Computed values

* HfO2 (space group Pca21), Sr on Hf's site next to Ta on Hf's site, charge 0, spin 1/2, about C1 symmetry, nucleus: Hf with 7 O at 2.03 to 2.27 Å, 4.0 Å from the atom with the most spin: PBEsol on HSE06 geometries (remark: this charge is never the stable one; the electron may be partly the host's own) integrated spin magnetization in the atom's Voronoi volume 0.009 electrons
* bare β-Ga2O3(010), C atom (in C2H5Zn; bonded to 3 H and C) of reacted ZnEt2 (split into C2H5Zn (on Ga and O) and C2H5 (on Ga)), coverage 0.73 per nm²: PBEsol ΔSCF on r2SCAN+rVV10 geometries (remark: its lab check passed, but had no case like this; the surface is metastable, as it has a lower form; other products may be lower) C 1s binding energy (referenced to the vacuum level of the adsorbate-free surface, calibrated to one measured line) 290.55 eV
* single adatom of Cr at a step of type A (square microfacet) on Pt(111): transition-state theory on PBEsol (remark: the same calculation in r2SCAN+rVV10 missed its lab check on barriers) rate constant k(25 °C) per path for terrace hops 5.9e+09 s⁻¹, rate constant k(100 °C) per path for terrace hops 2e+10 s⁻¹, rate constant k(250 °C) per path for terrace hops 8.1e+10 s⁻¹
* molybdenum (space group Im-3m), randomly distributed substitutional Nb on Mo sites, 12.0 defects per 100 lattice sites: LDA on PBEsol geometries electronic density of states at the Fermi energy, N(EF) 0.53 states/(eV atom)
* a 2-atom Ni cluster on bare RuO2(110), lowest flat-lying form: DFT (PBEsol) (remark: the slab's magnetism may be an artefact) closest Ni···Ni contact within the cluster 2.53 angstrom, shortest bond length to surface O 1.88 angstrom, net Bader charge of the cluster 1.08 e, μ_spin(cluster), Hirshfeld 1.4 Bohr magnetons, adhesion energy of the cluster to the support, without cluster relaxation energy (positive = attractive) 5.66 eV
* substrate-free Hf0.5Zr0.5O2 film 8 cation layers thick, cut parallel to the (110) plane of the tetragonal P42/nmc crystal, Miller indices referred to a 3.6 × 3.6 × 5.2 Å cell, alternating Hf and Zr planes, 2 H2O adsorbed per 26 Å² cell on each surface: r2SCAN on r2SCAN+rVV10 geometries (remark: the same calculation in r2SCAN+rVV10 missed its lab check; the bare film is only metastable; it may have no barrier to the lower form; only metastable) ΔE_ads per H2O vs. the bare slab (exothermic if negative) -1.667 eV
* amorphous Ga-Zn oxide (Ga:Zn = 5:1), O atom (bonded to 2 Ga and 1 Zn at 1.82 to 1.89 Å), defect-free, quenched sample 5: r2SCAN with semicore states (remark: such values missed their lab check; a learned potential made the glass) ¹⁷O C_Q 5.21 MHz
* zincite (zinc(II) oxide), N_i defect, charge state +1, 2 unpaired electrons: PBEsol (partly with r2SCAN force constants) + T-matrix (remark: not checked against measurements; the defect's scattering is probably a little low; a charged defect's resonance can depend on the cell's size; leaves out scattering by the defect's spin or reorientation; from a small supercell, whose images affect the defect strongly) lowest phonon resonance frequency (sharp or broad resonance) in the scattering phase shifts 2.5 THz
* amorphous indium gallium oxide with an atomic In:Ga ratio of 2:1, O atom (bonded to 3 In and 1 Ga; 2.69 Å from the defect) at an O vacancy (charge +2; the missing O was bonded to 2 In and 2 Ga; nearest metals Ga at 2.3 Å, Ga at 2.3 Å, In at 2.4 Å, In at 2.4 Å and In at 3.6 Å): LAK on r2SCAN geometries (remark: such values missed their lab check; a learned potential made the glass) ¹⁷O C_Q 2.47 MHz
* Ba-site-substituted BaTiO3 in the perovskite structure (1 Cd per 8 f.u.), σ = 0, space group Cm (No. 8): r2SCAN+rVV10 (remark: not checked against measurements; functionals give different space groups) maximum displacement d_max of O from its ideal site 0.11 angstrom
* amorphous phase of InGaZnO4 (3 K/ps quench), metal with a share of the trapped electrons at an O vacancy holding one H (charge -1; with two electrons trapped on metals): r2SCAN ΔSCF (remark: not checked against measurements; a learned potential made the glass; without the cell's charged background, about 0.2 eV higher per unit of positive charge; most sites may ionize in a larger cell; most sites are probably less stable than at charge +1) Zn 2p BE shift vs. the defect-free film's Zn mean (average of 9 Zn sites) -0.10 eV, minimum Zn 2p core-level shift (CLS) across 9 Zn sites, referenced to the mean Zn binding energy in the defect-free film -0.42 eV, shift in Zn 2p core-electron binding energy (ΔCEBE) from the Zn average of the film without defects, maximum of 9 zinc sites 0.09 eV
* reactant-side complex (gas-phase ligand exchange, ScHCl2 + AlH3 → ScH2Cl + AlH2Cl), singlet state: ωB97X-D3(BJ) Al–Cl distance (bond formed in the reaction) 4.39 angstrom, Al-Cl Mayer bond order (bond formed by the reaction) 0.00
* tetragonal P42/nmc ZrO2 with Lu substituting 6.25% of the cation sites and charge-compensating vacancies on 1.56% of the O sites, epitaxially strained to the (111) plane of the polar phase at 0% biaxial strain, in its own lowest-energy orientation, single Zr30Lu2O63 SQS: r2SCAN+rVV10 (remark: this method missed its lab check) energy difference from the polar Pca2_1 film, E − E_film(Pca2_1) 4.0 meV per formula unit
* AlP (F-43m) with C on 1.56% of the Al sites (3.8×10²⁰ cm⁻³), periodic array of neutral dopants, at the undoped r2SCAN lattice, no spin-orbit coupling: TASK on r2SCAN geometries (remark: not checked against measurements; one dopant per cell can't show mixed charge states) number of itinerant carriers in the host bands per dopant 0.00
* bimolecular gas-phase exchange HfHCl3 + SiH4 → HfH2Cl2 + SiH3Cl: transition-state theory with Eckart tunneling on PW6B95-D3(BJ)//ωB97X-D3(BJ) (remark: not checked against measurements) log10 of the bimolecular rate constant in cm³/(molecule·s) at 100 °C (high-pressure limit) -27.1, log10 of the bimolecular rate constant in cm³/(molecule·s) at 200 °C (high-pressure limit) -24.2, log10 of the bimolecular rate constant in cm³/(molecule·s) at 300 °C (high-pressure limit) -22.3, log10 of the bimolecular rate constant in cm³/(molecule·s) at 400 °C (high-pressure limit) -21.0
* hydrogen-terminated silicon (111) with one hydrogen atom on each outermost silicon atom, O atom (in C3H7O; bonded to C, and to Si of the surface) of reacted acetone (turned into C3H7O (with H from the slab, on Si)), surface coverage 0.87 nm⁻²: r2SCAN ΔSCF on r2SCAN+rVV10 geometries (remark: not checked against measurements; other products may be lower) core-level O 1s binding-energy shift (relative to O bonded to C in gaseous acetone) -1.68 eV, initial-state part of the O 1s shift (relative to O bonded to C in gaseous acetone) 0.65 eV, final-state (screening) part of the O 1s shift (relative to O bonded to C in gaseous acetone) -2.33 eV
* CoSi2(111) (bare, Si-Co-Si termination), Cl atom (in Cl2MoO; bonded to Mo) of reacted MoOCl4 (split into Cl2MoO (on Co and Si), Cl (on Si) and Cl (on Co and Si)), surface coverage 0.91 nm⁻²: PBEsol ΔSCF on r2SCAN+rVV10 geometries (remark: not checked against measurements; other products may be lower) Cl 2p3/2 binding energy shift relative to Cl bonded to Mo in gas-phase MoOCl4 (work function of the adsorbate-free surface added) -2.72 eV
* reaction of aqueous HF2⁻ with Si(OSiH3)2(SiH3)-H (a cluster model of the native oxide on silicon) that breaks the Si-H bond, 3 added explicit waters, c(etchant) = 1 mol/L, along the associative path: ωB97M-V/SMD//B3LYP-D4 (remark: this method missed its lab check) Gibbs free energy barrier at 25 °C (largest rise from the reactants or any preceding minimum) 58.4 kJ mol⁻¹, base-10 logarithm of the per-bond Eyring rate in s⁻¹ at 25 °C and an etchant concentration of 1 mol L⁻¹ 2.6, base-10 logarithm of the second-order rate constant per bond in L/(mol·s) from the Eyring equation at 25 °C and infinite dilution 2.6
* reaction Al(CH3CH(CH2)CH3)(MeCp)* → Al(CH3CH(CH2)CH3)* + (MeCp)* on Al/Sc-terminated Al3Sc(111): harmonic transition-state theory on r2SCAN+rVV10//rev-vdW-DF2 (remark: the same calculation in rev-vdW-DF2 missed its lab check on barriers; no saddle, as the path falls straight to the products) log10(kf/s⁻¹) at 200 °C 11.1, log10(kf/s⁻¹) at 300 °C 11.3, log10(kf/s⁻¹) at 400 °C 11.4, log10 of the reverse rate constant in s⁻¹ at 300 °C, per site at unit coverages 3.2
* tetragonal strontium titanium oxide, Co_Ti defect, charge -1, spin 2, about C1 symmetry, nucleus: Ti with 6 O at 1.84 to 2.04 Å, 3.87 Å from the atom with the most spin, mean of 3 alike: hybrid DFT (HSE06) (remark: hardly checked against measurements for such a metal; the ground state is unsure; some of the distortion may be the host's own) principal value of A(⁴⁷Ti) with the smallest magnitude -1.37 MHz, intermediate-magnitude principal value of the ⁴⁷Ti hyperfine tensor -1.39 MHz, largest-magnitude principal value of the ⁴⁷Ti hyperfine tensor -2.19 MHz, core contribution to A_iso(⁴⁷Ti) 0.17 MHz
* monoclinic HfO2(001) on amorphous SiO2, Si atom (bonded to 5 O at 1.65 to 1.83 Å; 2.3 Å from the defect's centre; 1.1 Å into the amorphous SiO2 from the interface) at interstitial H (charge +1; 1.5 Å into the amorphous SiO2 from the interface) in a stack: hybrid DFT (HSE06) (remark: one small model of the interface) IAO atomic charge of silicon in the electronic ground state 1.73 e
* interfacial In in the Ru(0001)/bcc-Ta(110) coincidence-lattice supercell, one solute per 0.76 nm² of interface, lattice-matched at 6:5 surface cells with a 19.5° twist, mismatch strain of 0.2% and -1.8% taken up by Ta: DFT (r2SCAN) (remark: not checked against measurements; an idealized interface, with no sites tried inside the Ta; the conductor would break within itself first) solute free-surface segregation energy, Ru fracture surface vs bulk Ru substitutional site (negative if favourable) -2.48 eV
* amorphous indium zinc oxide with an atomic In:Zn ratio of 5:1, O atom (bonded to 4 In; 3.94 Å from the defect) at an O vacancy (charge 0; the missing O was bonded to 3 In; nearest metals In at 1.8 Å, In at 1.9 Å, In at 2.2 Å, Zn at 3.4 Å and Zn at 3.5 Å): DFT (r2SCAN) (remark: such values missed their lab check; a learned potential made the glass; it may ionize in a larger cell; includes a lasting rearrangement of the glass) ¹⁷O C_Q -2.95 MHz, η (EFG) 0.64
* hexagonal La2O3 (space group P-3m1), Hf on La's site next to interstitial H, charge -1, spin 1/2, about Cs symmetry, nucleus: La with 7 O at 2.39 to 2.93 Å, with the most spin, mean of 2 alike: hybrid DFT (HSE06) (remark: hardly checked against measurements for such a metal; a lower, rearranged state exists; the cell is far too small for this state; the orbital term is left out, and may be large; the isotropic part lacks core polarization) ¹³⁹La isotropic hyperfine coupling constant 18.5 MHz, anisotropic ¹³⁹La hyperfine coupling constant b (A∥ = a + 2b) 8.52 MHz